When a defect pair of a Cd vacancy and a Te vacancy in CdTe (charge +2, atom: Te with 1 Te at 2.81 Å and 2 Cd at 2.86 to 2.91 Å, 2.2 Å from the defect) is calculated with r²SCAN ΔSCF (remark: such values missed their lab check, which had only other elements; less sure, as charge may have moved towards the hole), the Te 3d XPS chemical shift relative to the defect-free host is 0.87 eV and the final-state relaxation contribution to the Te 3d BE shift from the perfect-lattice value is -0.08 eV.